hybrid DFT (HSE06) run on SrLa2H8 (I4/mmm) finished: energy of formation = -0.63 eV/atom
DFT (r2SCAN) run on Sr2WO5 (P21/m) finished: energy of formation = -2.85 eV/atom
diffusion Monte Carlo on cohesion (with LDA's fixed nodes) run on monoclinic boron carbide (Cm) finished: cohesive energy by diffusion Monte Carlo = 6.46 eV per atom; vs measured: B4C (rhombohedral, R-3m): cohesive energy 6.36 eV per atom (atomization energy from thermochemical data at 298 K)
r2SCANh run on orthorhombic CdAlPS (Pmn21) finished: volume = 22.4 Å³/atom